DFT results

The neutral V(Ta) defect in Ag2Ta4O11 (space group #167) (6b lattice site, (x, y, z) = (0, 0, 0), Ta-rich chemical potential limit) was studied in r²SCAN (remark: ends as Ag on Ta's site beside a vacancy of Ag), where its formation energy equals 14.1 eV.